With rev-vdW-DF2, we obtain for CH2CHCHCO adsorbed on Al/Ru-terminated RuAl(110) (remark: this method missed its lab check on binding energies) a harmonic Gibbs free energy of adsorption at 10 Pa and 200 °C of -1.34 eV, a harmonic Gibbs free energy of adsorption at 10 Pa and 300 °C of -1.03 eV and a harmonic Gibbs free energy of adsorption at 10 Pa and 400 °C of -0.72 eV.
Calculations on diffusion of the pair of substitutional As and a vacancy on Si sites along the (114)[1-10] symmetric tilt grain boundary in C11b MoSi2 with DFT (PBEsol) (remark: not checked against measurements) yield an energy change on moving the defect from bulk MoSi2 to the boundary (negative if energetically favourable) of -2.47 eV.
With HSE06 on r²SCAN geometries, we obtain for an O atom (bonded to 2 Ga and 1 Zn; 3.90 Å from the defect) at an O vacancy (charge +2; the missing O was bonded to 2 In, 1 Ga and 1 Zn; nearest metals Ga at 2.1 Å, In at 2.3 Å, Zn at 2.6 Å, In at 3.1 Å and Zn at 3.3 Å) in amorphous In-Ga-Zn oxide (In:Ga:Zn = 1:2:1) (remark: such values missed their lab check; a learned potential made the glass) a ¹⁷O quadrupole coupling C_Q (eQV_zz/h) of 5.97 MHz.
Calculations on the MoO2Cl2/monoclinic ZrO2(001) adsorption system, bare surface (0.93 intact molecules per nm²) with HSE06-D3//r²SCAN+rVV10 (remark: not checked against measurements; partly dissociated, with a bond stretched by over 18%; the surface is metastable, as it has a lower form; at best metastable, as a reacted form is lower in r2SCAN+rVV10; a bond of the surface opens) yield an energy of adsorption, negative when adsorption is favorable of -3.61 eV.
Calculations on a bilayer of GaSe-type Ga2SeTe (Te-Ga-Ga-Se from the bottom) on SnSe2 in AbC CaaC stacking (stacking notation starts at the bottom, capitals mark anions, common in-plane lattice imposed on the layers) with r²SCAN+rVV10 (remark: not checked against measurements; rough, as the gap is nearly or fully closed) yield an energy relative to AbC AbbA stacking of 82.01 meV per unit cell, an interlayer distance between facing atomic planes of 4.078 Å and an out-of-plane potential difference (top minus bottom, in vacuum) of -130.0 mV.
Calculations on HBr-induced splitting of Cd(OH)(H2O)2-SeH (CdSe model cluster) at its Cd–Se bond under aqueous conditions (route starting with metal binding of the new group, in 1 M pre-associated etchant with 3 extra explicit solvent waters) with PBE0-D3(BJ)/SMD//B3LYP-D4 (remark: this method missed its lab check; the metal has fewer neighbors than in many solids, so may react far more easily than its film; the metal may hold too few waters; ωB97M-V's barriers on metals are below measured ones) yield a Gibbs free energy barrier at 25 °C (largest rise from the reactants or any preceding minimum) of 59.8 kJ mol⁻¹ and a decadic logarithm of the Eyring–Polanyi rate per bond in s⁻¹ at 25 °C with the pre-formed etchant complex at 1 mol dm⁻³ of 2.3.
Calculations on a shorted capacitor of wurtzite Zn0.67Mg0.33O (0001) between Pd(111) electrodes (8 cation planes thick, ordered alloy with zigzag chains of the rarer cation, fcc Pd strained to fit the film, abrupt single-domain model) with r²SCAN+rVV10 (remark: this method missed its lab check; sensitive to spin; includes any change in the interface's bonding) yield a change in the interfacial barrier EC − EF on ferroelectric switching (P away from minus toward the electrode) of -0.15 eV and an effective electrode screening length (λ_eff) of -0.008 Å.
With r²SCAN+rVV10, we obtain for unsaturated Si bond on an Si atom bonded to one Ge, one O and one Si near the interface of HfO2/SiO2 on Si0.5Ge0.5(001) with the in-plane lattice constant of Si (0.4 Å into the Si0.5Ge0.5 from interface 4, the lower (001) face of Si0.5Ge0.5 against SiO2, total charge 0, reaction: Si-H + H′2 → Si-H′ + HH′) (remark: one path at one site in one model; the products have a lower arrangement; the same calculation in HSE06 missed its lab check) an activation energy of the reverse reaction of 1.64 eV and a ΔE = E_final − E_initial of 0.68 eV.
With HISS + one-dimensional multiphonon theory with HSE06 coupling, we obtain for the (Hf_Si + F_i) complex in quartz (silicon dioxide) [P3221] (total spin moment of 0 μB in the +1 charge state and 1 μB in the 0 charge state, with a metastable structure in the +1 charge state) (remark: the same atoms are lower as another defect; a lower electronic state was found; one vibration describes it poorly; from an extrapolated curve; other routes probably dominate; such values missed their lab check badly, and real capture can be far faster) a direct NMP electron capture cross section, 300 K, charge state +1 of 3.4e-19 cm².
With PBE0-D3(BJ)/SMD//B3LYP-D4, we obtain for the aqueous oxidation of the Si-Si bond of SiH(OH)-SiH2 in the ring SiH(OH)(SiH2)3 (a cluster model of amorphous silicon) by H2O2 (3 further explicit waters, etchant at 1 mol/L, multistep oxidation) (remark: this method missed its lab check) a Gibbs free energy of the reactant complex relative to the separated reactants at 25 °C of 21.8 kJ mol⁻¹, a G(adduct intermediate) − G(separated reactants) at 25 °C of 56.7 kJ mol⁻¹, a ΔG(TS2) vs. separated reactants (Si–O forming, Si–Si and O–O breaking, 4 H transfers, 25 °C) of 65.7 kJ mol⁻¹ and a ΔG of the product complex vs. separated reactants (25 °C) of -516.4 kJ mol⁻¹.
With r²SCAN+rVV10, we obtain for a surface Cu atom (bonded to 11 Cu, and to Si of the adsorbate; 1.2 Å below the adsorbate-free surface's top heavy atom) beside the adsorbed product of the step SiH2Cl2 → SiH2Cl* + Cl* on bare Cu(110) (coverage 0.93 per nm²) (remark: the product may have lower forms) a shortest Cu–Cu bond length of 2.45 Å, a longest Cu–Cu bond length of 2.56 Å and a Cu(surface)-Si(adsorbate) bond distance of 2.37 Å.
With DD-r²SCAN, we obtain for the (Mg_Si + P_C) complex in 4H-silicon carbide [P63mc] (lowest-energy structure taken separately for each charge) (remark: not checked against measurements) a relaxation volume of the defect with charge 0 of 17.6 Å^3, a slope of the defect formation energy versus biaxial strain in the (001) plane (tensile positive) for charge state 0 of -558 meV/%, a strain derivative of the defect formation energy for uniaxial stress along [100] (tensile strain positive), charge state 0, minimum over defect orientations of -248 meV/% and a highest slope of formation energy vs. tensile strain among defect orientations, uniaxial stress along [100], charge 0 of -210 meV/%.
With r²SCAN ΔSCF on r²SCAN+rVV10 geometries, we obtain for an O atom (in C5HF6O2; bonded to C, and to Y of the surface; one of 2 alike) of reacted hexafluoroacetylacetone (enol) (split into C5HF6O2 (on Y) and H (on O)) on bixbyite Y2O3(111) fluorinated to 3.1 bridge-bonded F atoms nm⁻² (adsorbate coverage of 0.52 per nm²) (remark: its lab check passed, but had no case like this; other products may be lower; less sure, as electrons probably drifted into a level that the hole pulls down) a BE(O 1s) relative to E_vac of the surface prior to adsorption (single-line experimental calibration) of 537.02 eV, an EB(O 1s) − EB(substrate O 1s) of 3.04 eV and a relaxation contribution to the O 1s chemical shift with respect to the substrate peak of 0.74 eV.
With HSE06 hybrid DFT, we obtain for Ga on Hf's site next to N on O's site in HfZrO4 [Pc] (polar orthorhombic phase, Hf and Zr in alternate (001) planes, charge +3, spin 1/2, on the O site with 1 Hf and 2 Zr at a mean 2.11 Å, about C1 symmetry, nucleus: O with 2 Zr at 2.05 to 2.17 Å and 1 Hf at 2.12 Å, 3.92 Å from the atom with the most spin) a ¹⁷O A_iso of -1.74 MHz, an anisotropic ¹⁷O hyperfine coupling constant b (A∥ = a + 2b) of -0.98 MHz, a ¹⁷O quadrupole coupling constant of 2.14 MHz, an asymmetry parameter η of 0.41, a Voronoi spin population of the atom of 0.005 electrons and a Np↑ − Np↓ in the atom's PAW sphere of 0.004 electrons.
With r²SCAN+rVV10, we obtain for a bilayer of H-WSTe (S-W-Te from the bottom) on H-WSTe (Te-W-S from the bottom) sliding from AbA BcB to AbA CaC stacking (stacking listed bottom to top, anions in uppercase) (remark: this method missed its lab check) a Frenkel–Kontorova soliton width for a shear wall of 4.13 nm.
With LDA on r²SCAN+rVV10 geometries, we obtain for a ferroelectric o-phase (Pca21) HfO2 (111) layer between two grounded Ru (0001) contacts (6 cation planes thick, hcp Ru strained to fit the film, abrupt single-domain model, polarization counted from cubic fluorite, with 1/2 N added for each outermost cation at its top interface, polarized away from the top interface) (remark: not checked against measurements; includes any change in the interface's reconstruction) an uncorrected E_form relative to the stoichiometric interface, with the nitrogen chemical potential set by N2 at 0 K of -0.85 eV per N added.
Calculations on the reaction Rh(C2H4)(Cp)* → Rh(C2H4)* + (Cp)* on Rh(100) with rev-vdW-DF2 (remark: this method puts whole depositions too far uphill; a bond is so stretched that an adsorbate may be little more than its pieces; a pose with a barely broken bond is lower) yield a reaction energy relative to isolated adsorbed species, without coadsorbate interactions of -0.30 eV.
With r2SCAN meta-GGA, we obtain for a Si dangling bond backed by C_2O in the interface region of SiO2 on the 3C-SiC(001) substrate (0.8 Å into the 3C-SiC from interface 1, total charge +1, reaction: Si-H + H in a bond of the channel → bare Si + H2) (remark: one path at one site in one model; the bonds that change differ from those named; more than one step, with one saddle converged; only H's modes are counted; the same calculation in HSE06 missed its lab check) a ΔE_ZPE‡ (forward, H) of -0.126 eV, a ΔE_ZPE‡ (forward, D) of -0.089 eV, a ZPVE correction to the reverse reaction barrier with H of 0.061 eV, a change in reverse barrier height due to zero-point energy, D case of 0.043 eV, a zero-point vibrational energy (ZPVE) correction to the energy of reaction, with H of -0.187 eV and a zero-point vibrational energy (ZPVE) correction to the energy of reaction, deuterium case of -0.132 eV.
Calculations on an O vacancy with added F near the interface of amorphous Al2O3 on β-Ga2O3(-201) (1.1 Å into β-Ga2O3 from interface 1) with r2SCAN meta-GGA (remark: one site in one model; not checked against measurements) yield a binding energy (positive if bound) relative to interstitial F 4.5 Å into the β-Ga2O3 (Fermi level at the VBM of β-Ga2O3) of 5.05 eV.
With ωB97M-V/SMD//B3LYP-D4, we obtain for the cleavage of the Si–Si bond in the Si cluster model Si(SiH3)(OH)2-SiH3 by aqueous OH⁻ (4 additional explicit H₂O, etchant at 1 mol L⁻¹, associative reaction path) (remark: this method missed its lab check) a Gibbs free energy of the reactant complex relative to the separated reactants at 25 °C of -21.1 kJ mol⁻¹, a ΔG_TS1 relative to the sum of the isolated reactants (Si–O bond making, T = 25 °C) of 31.9 kJ mol⁻¹, a ΔG for forming the first intermediate, an adduct, from the separate reactants at 25 °C of 9.3 kJ mol⁻¹, a free energy of intermediate 2, with the bond cleaved and a new group on the centre, relative to the isolated reactants at 25 °C of -20.9 kJ mol⁻¹, a free energy of the H-transfer transition state TS3 relative to the isolated reactants at 25 °C of -14.1 kJ mol⁻¹ and a ΔG of the product complex vs. separated reactants (25 °C) of -127.1 kJ mol⁻¹.
With DFT (PBEsol), we obtain for a random distribution of Cu on the Ni sublattice of nickel monoaluminide [Pm-3m] (24% of Ni sites, equivalent to 11.8 per 100 total lattice sites) a g(EF), electronic density of states per atom at the Fermi level of 0.30 states/(eV atom).
Calculations on an ordered monolayer of the phosphonic acid C18H39O3P (R-PO(OH)2 → RPO3H* + ½ H2, R = octadecyl) on bare Pd(111) (5.09 molecules per nm², 1 per cell) with optB88-vdW on rev-vdW-DF2 geometries (remark: not checked against measurements; r2SCAN+rVV10's magnetism here may be an artefact; noisy by about 0.05 eV) yield a work function of the bare surface of 5.60 eV.
With r²SCAN ΔSCF on r²SCAN+rVV10 geometries, we obtain for a surface O atom (bonded to H, and to B of the adsorbate; donating an H bond to O; 0.5 Å above the adsorbate-free surface's top heavy atom) beside reacted BCl3 (split into BCl2HO (with OH from the slab, with no bond to the surface) and Cl (on Ge)) on (OH + H)/Ge(100)-(2×1) (one pair per dimer, all OH on one side of the row) (adsorbate coverage of 0.78 per nm²) (remark: its lab check passed, but had no case like this; other products may be lower) a BE(O 1s) relative to E_vac of the surface prior to adsorption (single-line experimental calibration) of 536.96 eV.
With r²SCAN+rVV10, we obtain for F-substituted GaN(0001) (1.0 N per nm² → 3 F each, F/Ga_top = 3/4) (simulation cell with a 1.05 nm² cross-section parallel to the surface) (remark: a rebuilt layer, which a real surface needn't reach; from a provisional projection; the polar slab has an unscreened field) a bond-averaged F-Ga ICOHP for added F atoms with Ga coordination number 2 of -3.62 eV and a mean F-Ga bond order (ICOBI) for added F bonded to 2 Ga of 0.34.